Crystal, Symmetry, Method, Enthalpy of formation [eV atom⁻¹]
Zr2AuAl, "P4/mmm, No. 123", r2SCAN, -0.53
BiSnS2Cl, "C2/m, No. 12", r2SCAN+rVV10, -0.65
SrMg2Au4Al, "R-3m, No. 166", r2SCAN, -0.59
Cu2NiTe4, "Imma, No. 74", r2SCAN, -0.08
ScVPd14, "P4/mmm, No. 123", r2SCAN, -0.30
Sr2Ni16Ga, R3m, r2SCAN, -0.02
Sc2NSe, R-3m, r2SCAN, -1.91
Sc2RhPdAl4, "Amm2, No. 38", r2SCAN, -0.84